First-principles data

Task: estimate the SCAN+rVV10 result for Fe5Ni (P4/mmm) (-1.5% uniaxial strain along [001]) (remark: not the ground state).
Answer: magnetization M 2.41 μB per atom

Task: estimate the MS0 result for tetragonal AgMn2TlTe4 (No. 121).
Answer: magnetization M 0.00 μB per atom